Within r2SCAN-D4//rev-vdW-DF2, solid La(C12H24N3)3 (C12H24N3 has SMILES CC(C)N=C([N-]C(C)C)N1CCCCC1) (molecular crystal, space group P-1, 2 formula units per primitive cell, hypothetical packing copied from the Ce analogue) (remark: the same calculation in rev-vdW-DF2 missed its lab check on differences between like compounds) is found to have an electronic sublimation energy (no vibrational corrections) of 162.4 kJ/mol, a sublimation enthalpy at 298 K from the static energy with a −2RT correction of 157.5 kJ/mol and a D4 contribution to ΔE_sub (static) of 123.3 kJ/mol. Within LAK on r2SCAN geometries, an In atom (bonded to 6 O; 3.67 Å from the defect) at an O vacancy with one H 2.7 Å away (charge -1; as H on metal; the missing O was bonded to 4 In; the metals nearest to the vacant site are In at 1.9 Å, In at 2.3 Å, In at 2.6 Å, In at 2.7 Å and In at 2.8 Å) in amorphous InGaZnO_x (In/Ga/Zn molar ratio 3/1/1) (remark: such values missed their lab check, which had only other elements; a learned potential made the glass; it may ionize in a larger cell; metals trap two of the electrons, and in HSE06 such forms are almost never as stable as charge +1) is found to have a ¹¹⁵In quadrupolar coupling constant C_Q of -212 MHz. Within ωB97M-V//r2SCAN+rVV10, the reaction O-ZnMe* + H2O → O-Zn(OH)* + CH4 (co-reactant's ligand exchange; following O-H* + ZnMe2 → O-ZnMe* + CH4; the grafted Zn is bonded to one O and one OH of the surface) on hydroxylated wurtzite ZnO(0001), with 5.6 bridging OH per nm² (1.08 nm² cell) (remark: not checked against measurements; the polar slab has an unscreened field) is found to have a reactant adsorption energy (negative if bound) of -1.10 eV, an energy of reaction between isolated reactants and isolated products of -0.82 eV, an energy of the adsorbed products relative to the separated reactants, before desorption of -0.97 eV and an E_des (product) of 0.15 eV. Within r2SCAN+rVV10, a surface O atom (bonded to O and 3 Al; 3.6 Å below the adsorbate-free surface's top heavy atom) beside reacted F2 (split into 2 × F (on Al)) on a-Al2O3 with F coverage of 7.2 nm⁻² (adsorbate coverage of 0.90 per nm²) (remark: one small patch, and a learned potential made the glass; the surface is metastable, as it has a lower form; other products may be lower) is found to have an oxygen–oxygen bond length of 1.53 angstrom, a length of the shortest oxygen–aluminum bond of 1.86 angstrom and a maximum O–Al bond length of 2.17 angstrom. flat-held layered hexagonal ZnO containing S substituents on 2.08% of anion sites (Zn48O47S cell at its equilibrium lattice parameters) was studied in r2SCAN meta-GGA (remark: not checked against measurements), where its energy difference from the wurtzite phase, E − E_wurtzite equals 126.8 meV per formula unit. The complex formed by a Fe atom occupying a Ga lattice site and a N vacancy in wurtzite GaN in #186 (M_tot = 4 μ_B at q = +2, M_tot = 5 μ_B at q = +1) was studied in HISS (remark: such values missed their lab check), where its vertical emission energy for radiative capture of an electron by the defect in charge state +2 equals 1.58 eV, its vertical photoionisation energy for electron release from charge state +1 equals 3.85 eV, its classical (Franck-Condon) emission energy for radiative hole capture at charge +1 equals 0.21 eV and its vertical excitation energy from the VBM to the defect level, initial charge state +2 equals 2.48 eV. A Cr atom occupying an Al lattice site in wurtzite AlN in #186 (charge -1, spin 2, about C3v symmetry, nucleus: Cr with 4 N at 2.03 to 2.07 Å, part of the defect and with the most spin) was studied in PBEsol on HSE06 geometries (remark: transition-metal guests' couplings missed their lab check; the orbital term is left out, and may be large), where its ⁵³Cr isotropic HFCC a_iso equals 18.8 MHz and its chromium-53 anisotropic hyperfine coupling T (A∥ = a_iso + 2T) equals 5.78 MHz. Ge-Ge bond cleavage by F⁻ in the germanium cluster model GeH2(GeH3)-GeH3 in water (no extra explicit H2O, [etchant] = 1 M, direct route, no adduct) was studied in ωB97M-V/SMD//B3LYP-D4 (remark: this method missed its lab check; with so few waters the separated reactants lie too high, so the etchant seems too reactive), where its electronic energy change on forming the reactant complex from the isolated reactants equals -3.7 kJ/mol and its electronic energy of the exit-channel complex relative to the separated-reactant asymptote equals 37.5 kJ/mol. Within HSE06 hybrid DFT, interstitial O near the interface of amorphous HfO2 on amorphous InGa3Zn2O8 (5.9 Å into the amorphous InGa3Zn2O8 from interface 1, bonded to 1 Ga + 1 O + 1 Zn at charge 0, bonded to 3 Ga at charge -2) (remark: one site in one model; a metastable level; the glass itself may hold the carrier; the defect moves or rebonds away from this site; its depth differs with its charge; this method missed its lab check) is found to have a (0/-1) charge transition level above the VBM of amorphous InGa3Zn2O8 of 2.34 eV, a trap depth below the conduction band of amorphous InGa3Zn2O8, 0/-1 transition of 0.52 eV, a (0/-1) charge transition level above the VBM of amorphous HfO2 of 1.96 eV and a trap depth below the conduction band of amorphous HfO2, 0/-1 transition of 3.60 eV. Within rev-vdW-DF2, the reaction Ir(MeCp)(cod)* → Ir(cyclo[CH2CH2CHCHCH2CHCHCH])(MeCp)* + H* on Ir(100) (cod: 1,5-cyclooctadiene) (remark: this method missed its lab check) is found to have a transition-state energy relative to the adsorbed reactant of 0.63 eV and an ETS − E(gas-phase reactant) of -1.07 eV. An O atom (neighbours Zn at 2.01 Å (which has 4 O), In at 2.09 Å (5 O), In at 2.14 Å (6 O)) in amorphous In-Ga-Zn oxide (In:Ga:Zn = 3:1:2) (defect-free, quenched sample 7, 1 eV broadening, energy scale calibrated to ZnO's measured peak) was studied in r2SCAN with a full core hole (remark: not checked against measurements; a learned potential made the glass), where its oxygen K-edge photoabsorption cross section at peak 1 of 3 equals 1.00 Mb, its σ_abs at O K-edge peak 2 of 3 equals 0.84 Mb and its σ_peak (O K-edge XAS, peak 3 of 3) equals 0.47 Mb. the reaction Ni(iPr-dad)2(g) + 24 H2O(g) → Ni(s) + 12 CO2(g) + 4 HCN(g) + 38 H2(g) (iPr-dad: 1,4-diisopropyl-1,4-diazabutadiene) was studied in ωB97M-V with measured sublimation enthalpies (remark: this method missed its lab check), where its reaction enthalpy at 298 K equals 17.59 eV. Within TASK on r2SCAN+rVV10 geometries, 2H-MoTe2:S (P63/mmc, 6.25% Te-site substitution, [S] = 1.6×10²¹ cm⁻³) (layered bulk, neutral dopants in a periodic supercell, undoped r2SCAN+rVV10 lattice parameters, without SOC) (remark: not checked against measurements) is found to have a conduction valley energy at K relative to the CB edge, undoped host of 0.027 eV, a doping-induced change in the K conduction-valley energy relative to the CBM of -0.144 eV, a depth of the valence valley at K below the valence band edge in the undoped host of 0.038 eV and a doping-induced change in the depth of the K valence valley below the VBM of 0.104 eV. S on P's site next to a vacancy of Ga in zinc-blende GaP in F-43m (charge -1, spin 1/2, about Cs symmetry, nucleus: Ga with 4 P at 2.37 to 2.41 Å, 2.37 Å from the atom with the most spin, mean of 2 alike) was studied in r2SCAN on HSE06 geometries (remark: the isotropic part lacks core polarization; in a test radical the isotropic part was over 25% off the all-electron value), where its isotropic hyperfine parameter a(⁶⁹Ga) equals 21.7 MHz and its ⁶⁹Ga anisotropic hyperfine parameter b (A∥ = a + 2b) equals 7.83 MHz. Within HSE06 hybrid DFT, interstitial hydrogen in amorphous indium magnesium oxide (In:Mg = 5:1) (145-atom cell, configuration 2, Fermi energy at the conduction band edge, ½H2 reference) (remark: a learned potential made the glass; not checked against measurements) is found to have a defect formation energy at the lowest-energy site, q = +1 of -1.54 eV and an energy of formation at the most favourable site (charge -1, only the hydride included at -1) of 0.94 eV. Within ωB97M-V/C-PCM//B3LYP-D4, the aqueous cleavage of the Si-O bond of SiF3-OHf(OH)3 (a cluster model of a silicate of Hf) by F⁻ (3 further explicit waters, etchant at 1 mol/L, associative path) (remark: this method missed its lab check; includes the metal's uptake of water; the metal may hold too few waters; forms with a further bridge, which can be much lower, were left out) is found to have a Gibbs free energy change for forming the third intermediate (adduct) from the isolated reactants at 25 °C of -93.8 kJ/mol, a Gibbs free energy of the fourth transition state (Si-O bond cleavage) relative to the separated reactants at 25 °C of -60.8 kJ/mol and a Gibbs free energy of the product complex relative to the separated reactants at 25 °C of -78.0 kJ/mol. The recoil ejection of SiO2 from the surface of Si0.5Ge0.5(100)-(2×1) with one H per dimer atom plus 3.3 additional O per nm² (outward-normal kick to the whole SiO2 group incl. shared ligands, 1 Si-Ge, 1 Si-O and 2 O-Si bonds to the surface, Si 2.69 Å below the highest atom, 1.22 nm² cell, 0 K, one trajectory, 16.15 eV recoil, departing fragment = kicked atoms plus ligands that stayed on them, minus any that broke away) was studied in r2SCAN molecular dynamics, where its normal kinetic energy of the departing fragment at 7.64 fs equals 13.16 eV, its normal kinetic energy of the departing fragment at 16.3 fs equals 9.35 eV, its normal kinetic energy of the departing fragment at 25.28 fs equals 6.97 eV, its normal kinetic energy of the departing fragment at 37.28 fs equals 4.84 eV, its normal kinetic energy of the departing fragment at 50.78 fs equals 3.72 eV and its normal kinetic energy of the departing fragment at 65.63 fs equals 3.06 eV. Within r2SCAN meta-GGA, an In atom (bonded to 6 O; 3.47 Å from the defect) at interstitial H (charge -1; as H on metal; nearest metals In at 1.8 Å, In at 2.0 Å, Zn at 2.9 Å, Zn at 3.1 Å and In at 3.4 Å) in amorphous In-Zn oxide (In:Zn = 2:1) (remark: not checked against measurements; a learned potential made the glass; usually not the lowest form at this charge; without the cell's charged background, about 0.2 eV higher per unit of positive charge; with the core hole its sign may differ) is found to have an initial-state In 1s binding energy relative to the average for indium in the defect-free film of -0.41 eV and an initial-state In 1s core-level binding energy shift relative to the same atom in the defect-free structure of -0.15 eV. A C atom (bonded to O and Mo; one of 6 alike) of intact adsorbed Mo(CO)6 on pristine (101) facet of anatase TiO2 (adsorbate coverage of 0.86 per nm²) was studied in r2SCAN ΔSCF on r2SCAN+rVV10 geometries (remark: not checked against measurements), where its C 1s XPS chemical shift vs. C bonded to O and Mo in gaseous molybdenum hexacarbonyl equals -0.18 eV, its initial-state part of the C 1s shift (relative to C bonded to O and Mo in gaseous hexacarbonylmolybdenum) equals 0.73 eV and its final-state (screening) part of the C 1s shift (relative to C bonded to O and Mo in gaseous hexacarbonylmolybdenum) equals -0.91 eV. Within transition-state theory on r2SCAN+rVV10, the reaction Ti-O + NH3 → Ti-NH2 + H-O of one molecule with one Ti-O bond in SrTiO3 (amorphous) (attack on Ti with 5 O ligands, at one bond of length 1.77 Å selected for a low TS, leaving O attached to 1 Ti and 3 Sr at 91°, 100° and 147° relative to the bond) (remark: not checked against measurements; a learned potential made the glass; other bonds change too; the search is unsure in glasses with a metal; the attacked bond doesn't fully break; no tunnelling or back reaction) is found to have a log10(r/s⁻¹) for the per-bond rate r at 400 °C and an equilibrium gas pressure of 1 bar of 0.8 and a log10(r/s⁻¹) for the per-bond rate r at 900 °C and an equilibrium gas pressure of 1 bar of 2.4. Within DD-RSH-CAM, Mo on Zn's site in MgZnSe2 in P-4m2 (an ordered alloy) is found to have a ZPL position for hole capture by a center of charge 0 of 1.95 eV, a reorganization energy for hole capture by the q = 0 defect of 0.46 eV, a mean energy of the phonons coupled to hole capture by a centre of charge 0 of 26 meV, a Huang–Rhys factor S (lower bound, hole capture, q = 0) of 17.4, a classical energy barrier for hole capture by multiphonon emission at charge 0 of 1.22 eV and a PL peak position for radiative hole capture by the 0 charge state of 1.49 eV. Within r2SCAN meta-GGA, a substitutional Sn atom in Re in #194 is found to have a Sn Bader charge of 0.32 e, a Sn site moment, m(Sn) of 0 μB, a relaxation volume of 4.5 Å^3 and a minimum Sn-Re distance of 2.80 angstrom. Within r2SCAN meta-GGA, Zn/Ge co-substituted wurtzite AlN with cation-site fractions of 8.33% Zn and 8.33% Ge (zero stress, one Al40Zn4Ge4N48 SQS supercell, best unconstrained minimum-energy path found for switching 48 f.u.) (remark: not checked against measurements) is found to have a ferroelectric switching barrier of 90.5 meV per formula unit. Within HSE06 at r2SCAN's lattice, the complex formed by a C atom occupying an O lattice site and an Y atom occupying a Hf lattice site in ferroelectric orthorhombic HfO2 (charge 0, at a 4-fold site of O, C1 symmetry, local vibrational mode: the only one, mainly a stretch of O-C) (remark: its lab check passed, but had no case like this) is found to have a vibrational frequency in the harmonic approximation of 963 cm-1. Within r2SCAN ΔSCF on r2SCAN+rVV10 geometries, a Co atom (in CoHO2; bonded to O, and to 2 O of the surface) of the adsorbed product of the step O-Co(C5H5)* + H2O2 → O-Co(OOH)* + CpH (earlier: CoCp2 binds at O-H and loses Cp as CpH) on low-cristobalite SiO2 (101) facet terminated by single silanols at 4.9/nm² (adsorbate coverage of 0.61 per nm²) (remark: not checked against measurements; the product may have lower forms; less sure, as electrons probably drifted into a level that the hole pulls down; about the mean of a spin-split line; functionals disagree widely; less sure for a transition metal in a compound) is found to have a Co 2p3/2 core-level shift relative to Co bonded to 7 C in gas-phase CpCo(CO)2 of 0.55 eV and a final-state (screening) part of the Co 2p3/2 shift (relative to Co bonded to 7 C in gaseous CoCp(CO)2) of 0.28 eV. a dangling bond of C3≡Si• type near the Al2O3/4H-SiC(0001) interface (0.8 Å into the 4H-SiC from interface 1, the Si face, (0001), of 4H-SiC against Al2O3, total charge 0, reaction: Si-H → H in one of that atom's back bonds) was studied in HISS + transition-state theory with a kT/h prefactor (remark: one path at one site in one model; the same calculation in HSE06 missed its lab check), where its base-10 logarithm of the zero-point-corrected forward rate in s⁻¹ at 125 °C equals -31.9, its base-10 logarithm of the zero-point-corrected forward rate in s⁻¹ at 400 °C equals -13.4, its log10 kr (s⁻¹, ZPE-corrected, T = 125 °C) equals 11.0 and its log10 kr (s⁻¹, ZPE-corrected, T = 400 °C) equals 12.0. the gas-phase dissociative ionization e⁻ + Cr(CO)4(CNMe) → Cr(CO)3(CNMe)⁺ + CO + 2 e⁻ (CNMe: methyl isocyanide) was studied in ωB97M-V//ωB97X-D3(BJ) (remark: far from the other functionals; a ground state's spin is unsure), where its 0 K thermochemical threshold energy equals 6.99 eV. Within HSE06-D3(BJ)//r2SCAN+rVV10 with a ωB97M-V cluster correction, the reaction N-SiH(NMe2)2* + NH2 → N-SiH(NH2)(NMe2)* + NMe2 (ligand's substitution by a radical; following N-H* + SiH(NMe2)3 → N-SiH(NMe2)2* + HNMe2; the grafted Si is bonded to one NH of the surface) on NH2/NH-terminated β-Si3N4(0001) (6.0 NH2 nm⁻², 6.0 NH nm⁻²) (1.50 nm² simulation cell) (remark: not checked against measurements; a barrierless path may exist; an electron probably moves on adsorption; the surface has already gained unpaired spins) is found to have an energy barrier measured from the adsorbed state of 0.41 eV. Within transition-state theory on RPBE with PBEsol's prefactor, a single Zn adatom at a close-packed step on vicinal V(110) (remark: the same calculation in r2SCAN+rVV10 missed its lab check on barriers; the program warned about an electronic state; the prefactor is assumed, and may be tenfold off) is found to have an exchange rate per path for step descent at 25 °C of 18000 s⁻¹, an exchange rate per path for step descent at 100 °C of 690000 s⁻¹, an exchange rate per path for step descent at 250 °C of 4.4e+07 s⁻¹ and an exchange rate per path for step descent at 400 °C of 4.4e+08 s⁻¹. An In atom (bonded to 5 O; to 6 O without the defect; 2.50 Å from the defect) at an O vacancy (charge +2; the missing O was bonded to 3 In and 1 Zn; nearest metals In at 2.2 Å, Zn at 2.4 Å, In at 2.4 Å, In at 2.5 Å and Zn at 2.8 Å) in amorphous InGaZnO_x (In/Ga/Zn molar ratio 2/1/3) was studied in r2SCAN meta-GGA (remark: not checked against measurements; a learned potential made the glass; without the cell's charged background, about 0.2 eV higher per unit of positive charge; with the core hole its sign may differ), where its initial-state In 1s binding energy relative to the average for indium in the defect-free film equals -0.09 eV and its initial-state In 1s core-level binding energy shift relative to the same atom in the defect-free structure equals 0.32 eV. the reaction Cu(hfac)(vtms)(g) + Al(CH3)3(g) → Cu(s) + Al(hfac)(CH3)2(g) + vtms(g) + CH3(g) (hfac: hexafluoroacetylacetonate, vtms: vinyltrimethylsilane, SiC5H12) was studied in rev-vdW-DF2 (remark: this method missed its lab check, putting depositions too far uphill), where its reaction energy (electronic) equals -0.17 eV, its ΔG_rxn (200 °C, each gas at 1 bar) equals -0.96 eV, its ΔG_rxn (300 °C, each gas at 1 bar) equals -1.10 eV and its ΔG_rxn (400 °C, each gas at 1 bar) equals -1.25 eV. Within HSE06 hybrid DFT, C_O-F complex near the a-SiO2/a-InGaZnO4 interface (z = 1.7 Å into amorphous InGaZnO4, with z = 0 at interface 1) (remark: one site in one model; includes a wider rearrangement of the stack; an unsure charge correction; the passivant doesn't stay bonded at the defect; not checked against measurements) is found to have an energy gain on capture of a free F atom (positive if bound) without change of the charge state +4 of 2.05 eV.